SiOCH, modeled as methylated amorphous SiO2 with 2.8 Si-CH3 and 1.4 OH per nm², reaction O-H* + Hf(OiPr)4 → O-Hf(OiPr)3* + iPrOH (Hf(OiPr)4 = tetraisopropoxohafnium), surface cell area 1.45 nm² by r²SCAN+rVV10 (remark: not checked against measurements; one patch of a glass that a learned potential made; the slab may have a lower form) => reaction energy (from the separated reactants to the adsorbed products) -1.75 eV, reaction energy (from the separated reactants to the separated products) -0.76 eV, desorption energy of the gaseous product 0.99 eV
amorphous HfO2 surface bearing 6.7 OH groups per nm², reaction [C4H4N]* + HfCp(NMe2)3 → NMe2* + [C4H4N]Hf(C5H5)(NMe2)2 (HfCp(NMe2)3 = (cyclopentadienyl)tris(dimethylamido)hafnium) at a full inhibitor layer of pyrrole (bound by pyrrole + OH* → C4H4N* + H2O; 3.3 per nm²), less one molecule per cell,, surface cell area 1.19 nm² by optB88-vdW//r²SCAN+rVV10 (remark: not checked against measurements; one patch of a glass that a learned potential made) => reaction energy (from the separated reactants to the adsorbed products) -1.43 eV, reaction energy (from the separated reactants to the separated products) -0.06 eV
fragmentation of surface-bound MoO(HCl)(NH2)Cl2 into surface-bound MoO(NH2)Cl2 and HCl on the (001) face of beta-Mo2N terminated by molybdenum and nitrogen by RPBE//rev-vdW-DF2 (remark: this method puts whole depositions too far uphill) => reaction energy (each species adsorbed separately) 0.02 eV
reaction Ni(acac)* + H* → Ni* + Hacac* on Al/Ni-terminated NiAl(110), Hacac: acetylacetone (enol), acac: acetylacetonate by rev-vdW-DF2 (remark: this method puts whole depositions too far uphill) => reaction energy (each species adsorbed separately) 1.06 eV
SiH2I* → SiHI* + H* on Cu(111) by rev-vdW-DF2 (remark: not checked against measurements) => reaction energy (each species adsorbed separately) 0.20 eV
the reaction Ir(chd)* → Ir* + chd* on Ir(211), chd: 1,3-cyclohexadiene by rev-vdW-DF2 (remark: this method puts whole depositions too far uphill) => reaction energy (each species adsorbed separately) -0.10 eV
the reaction cyclo[C(CC)CHCHC(CH2)CHCH]* → cyclo[C(CC)CHCHC(CH)CHCH]* + H* on Ru(0001) by rev-vdW-DF2 (remark: not checked against measurements) => reaction energy (each species adsorbed separately) 0.00 eV
Si(100)-(2×1), with one Br on each dimer atom, etch step (*Si)2(*SiBr)SiBr + HBr(g) → (*Si)(*SiBr)SiBr2 + *SiH (HBr breaking the Si-Si back bond), 1.18 nm² cell by r²SCAN+rVV10 (remark: not checked against measurements; other bonds change too; the product probably lies well above its usual form) => reaction energy (from the separated reactants to the product) 1.07 eV
surface reaction CH3CHCHC* → CH2CHCHC* + H* on the Al-terminated γ-TiAl(110) surface by r²SCAN+rVV10//rev-vdW-DF2 (remark: not checked against measurements; the slab's lower magnetic state isn't used) => reaction energy (each species adsorbed separately) -0.18 eV
decomposition of adsorbed Mo(CO)(NO) to adsorbed Mo(CO) and adsorbed NO on the Mo(321) surface by r²SCAN+rVV10//rev-vdW-DF2 (remark: this method puts whole depositions too far uphill) => reaction energy (each species adsorbed separately) 0.34 eV
TiSi2(131) surface step SiH2Br2(ad) → SiHBr2(ad) + H(ad) (Strukturbericht C54, Si/Ti-terminated, cell edges a < b < c) by RPBE//rev-vdW-DF2 (remark: not checked against measurements; an adsorbate has partly split) => reaction energy (each species adsorbed separately) -0.48 eV
surface reaction CH2CHCH2* → CH2CHCH* + H* on the Ni-terminated δ-Ni2Si(100) surface (axes b < a < c) by RPBE//rev-vdW-DF2 (remark: not checked against measurements) => reaction energy (each species adsorbed separately) 0.73 eV
otherwise hydrogen-terminated silicon (001)-(2×1) with one gallium atom just below the adsorption site, reaction Ge2H6(g) → GeH3* + GeH3* (dissociative adsorption) at the two atoms of one dimer (bare Si and bare Si), 2.36 nm² supercell by HSE06-D3(BJ)//r²SCAN+rVV10 (remark: not checked against measurements; other bonds change too; the product isn't quite the equation's) => reaction energy (from the separated reactants to the product) -0.90 eV
the reaction Al(N(CH3)2)2(CH3)* → Al(N(CH3)2)(CH3)* + N(CH3)2* on Al-terminated Al3Ti(110) by r²SCAN+rVV10//rev-vdW-DF2 (remark: this method puts whole depositions too far uphill) => reaction energy (each species adsorbed separately) -0.02 eV
porous organosilicate glass (SiCOH) with two methyl groups to three Si (modelled as Si27C18O45H54), reaction Si-CH3 + H2O → Si-OH + CH4 of one molecule with one Si-CH3 bond, at one 1.84 Å bond picked as typical, with the attacked Si bonded to 3 O and 1 C, and the leaving C to 3 H and 1 Si at angles of 110°, 111° and 111° to the bond by rev-vdW-DF2 on r²SCAN+rVV10 geometries (remark: the same calculation in r2SCAN+rVV10 missed its lab check on reaction energies; the glass is a bond-switching model) => reaction energy (from the free gas and the empty glass, with the by-product removed to the gas, negative if favourable) -1.02 eV
Nb(110) with 0.8 F per nm² on its terrace, etch step *NbF2 + *F → NbF3(g) (the Nb is an adatom, and takes F from the terrace), 1.23 nm² cell by r²SCAN+rVV10 (remark: not checked against measurements; the open-shell product is less sure) => reaction energy (to the separated products) 4.57 eV, desorption energy of the gaseous product 3.94 eV
glassy Al2O3, reaction Al-O + CH3OH → Al-OCH3 + H-O of one molecule with one Al-O bond, lowest among the bonds of this kind examined by PBE0-D3(BJ) on r²SCAN+rVV10 geometries (remark: the same calculation in r2SCAN+rVV10 missed its lab check on reaction energies; a learned potential made the glass; the search is unsure in glasses with a metal; the attacked bond doesn't fully break) => reaction energy (from the free gas and the empty glass, negative if favourable) -0.22 eV
the reaction Ir(EtCp)* → Ir* + (EtCp)* on Si-terminated IrSi(011) (axes b < a < c) by r²SCAN+rVV10//rev-vdW-DF2 (remark: this method puts whole depositions too far uphill) => reaction energy (each species adsorbed separately) 1.65 eV
clean Si(001)-(2×1) surface with Ge as the topmost atomic layer, reaction Al (second layer) + Ge (top layer) → Al (top layer) + Ge (second layer) (direct exchange between the top two layers; the two bonded atoms swap places directly, with no adatom or vacancy to help), 2.36 nm² supercell by RPBE//r²SCAN+rVV10 (remark: not checked against measurements) => reaction energy -0.58 eV, reaction energy (to the product, at the best site found) -0.33 eV
otherwise uncovered Si0.5Ge0.5(001)-2×1, commensurate with the silicon lattice at −2.0% strain, reaction SiCl3* → SiCl2* + Cl* (decomposition of an adsorbed fragment; the group's Cl moves to a surface Si atom that is two bonds from its site, and its Si atom bonds to a surface Ge atom that is two bonds from its site) at the two atoms of one dimer (Si-SiCl3 and Si-Cl), 2.36 nm² supercell by HSE06-D3(BJ)//r²SCAN+rVV10 (remark: not checked against measurements; one random arrangement of the alloy; the reference surface relaxed to a lower form) => reaction energy (to the product, at the best site found) -0.40 eV
the reaction O2* → 2 O* on Sc/Si-terminated ScSi(010) (axes c < a < b) by optB88-vdW//rev-vdW-DF2 (remark: not checked against measurements; the program warned about an electronic state) => reaction energy (each species adsorbed separately) -4.10 eV
bare W(110), reaction C6H18NSi2* + H2O → SiMe3(NHSiMe3) + OH* at a full inhibitor layer of hexamethyldisilazane (bound by SiMe3(NHSiMe3) → Si2C6H18N* + ½ H2; 2.0 per nm²), 1.48 nm² cell by rev-vdW-DF2//r²SCAN+rVV10 (remark: r2SCAN+rVV10 missed its lab check on layers' densities and losses; some of the layer's molecules broke further as it was packed) => reaction energy (from the separated reactants to the adsorbed products) -0.94 eV, reaction energy (from the separated reactants to the separated products) -0.11 eV, reaction energy (from the separated reactants to the separated products, with the surface annealed) -0.46 eV, desorption energy of the gaseous product 0.84 eV
amorphous SiOₓ with x = 1.5 (modelled as Si44O66), reaction Si-Si + HF → Si-F + H-Si of one molecule with one Si-Si bond, at one 2.33 Å bond picked as typical, with the attacked Si bonded to 1 O and 3 Si, and the leaving Si to 3 O and 1 Si at angles of 105°, 110° and 115° to the bond by rev-vdW-DF2 on r²SCAN+rVV10 geometries (remark: the same calculation in r2SCAN+rVV10 missed its lab check on reaction energies; the glass is a bond-switching model) => reaction energy (from the free gas and the empty glass, negative if favourable) -0.65 eV
otherwise H-terminated Ge(110), reaction SnCl4(g) → SnCl3* + Cl* (dissociative adsorption) at two bonded surface atoms (bare Ge and bare Ge), 1.36 nm² supercell by HSE06-D3(BJ)//r²SCAN+rVV10 (remark: not checked against measurements) => reaction energy (from the separated reactants to the product) -2.69 eV
amorphous Si3N4 with 4.3 NH2 and 4.3 NH per nm², reaction [C2H3O2]* + Ru(chd)(CO)3 → [C2H3O2]Ru(chd)(CO)2* + CO (Ru(chd)(CO)3 = tricarbonyl(1,3-cyclohexadiene)ruthenium) at a full inhibitor layer of acetic acid (bound by AcOH + NH2* → C2H3O2* + NH3; 4.3 per nm²), less one molecule per cell,, 1.16 nm² cell by HSE06-D3(BJ)//r²SCAN+rVV10 (remark: not checked against measurements; its edge-sharing tetrahedra may be unusually reactive; one patch of a glass that a learned potential made; the slab has a lower form) => reaction energy (from the separated reactants to the adsorbed products) 0.65 eV
cleavage of hydrogen from surface-bound CNH, with CN and H both staying adsorbed, on Mo3Si(110) terminated by silicon by optB88-vdW//rev-vdW-DF2 (remark: not checked against measurements) => reaction energy (each species adsorbed separately) 0.45 eV
fluorinated β-Ga2O3(010), with 11.6 F per nm², ligand transfer F* + Ga(CH3)3 → CH3* + GaF(CH3)2, which hands CH3 to a top Ga atom (originally bonded to 3 F and 2 O), 1.37 nm² cell by RPBE//r²SCAN+rVV10 (remark: not checked against measurements; the surface is metastable, as it has a lower form) => reaction energy (from the separated reactants to the adsorbed products, before desorption) -1.39 eV, reaction energy (from the separated reactants to the separated products, in the surface's lowest form found) -0.78 eV
CNH2* dissociation into NH2* and C* on the Si-terminated CoSi2(111) surface by RPBE//rev-vdW-DF2 (remark: not checked against measurements; the surface itself rearranges) => reaction energy (each species adsorbed separately) 0.59 eV
amorphous Si2N2O (1.7 NH2/nm², 3.4 OH/nm², 3.4 NH/nm²), reaction N-H* + Ge2H6 → N-GeH3* + GeH4, surface cell area 1.18 nm² by ωB97M-V//r²SCAN+rVV10 (remark: not checked against measurements; its edge-sharing tetrahedra may be unusually reactive; one patch of a glass that a learned potential made; the slab has a lower form) => reaction energy (from the separated reactants to the adsorbed products) -0.25 eV, reaction energy (from the separated reactants to the separated products) 0.11 eV, desorption energy of the gaseous product 0.36 eV
amorphous sp²-BN, reaction B-N + NH3 → B-NH2 + H-N of one molecule with one B-N bond, at a typical 1.47 Å bond making B–N–B angles of 110° and 122°, target B bonded to 3 N, leaving N to 3 B by rev-vdW-DF2 on r²SCAN+rVV10 geometries (remark: the same calculation in r2SCAN+rVV10 missed its lab check on reaction energies; the glass is a bond-switching model; other bonds change too; the attacked bond doesn't fully break) => reaction energy (from the free gas and the empty glass, negative if favourable) 0.24 eV
cleavage of chlorine from surface-bound SiClF, with SiF and Cl both staying adsorbed, on NiSi2(111) terminated by silicon by RPBE//rev-vdW-DF2 (remark: not checked against measurements) => reaction energy (each species adsorbed separately) -0.05 eV
the reaction tmm* → CH2C(CH)CH2* + H* on Si-terminated tetragonal MoSi2(112), tmm: trimethylenemethane by r²SCAN+rVV10//rev-vdW-DF2 (remark: not checked against measurements) => reaction energy (each species adsorbed separately) -0.01 eV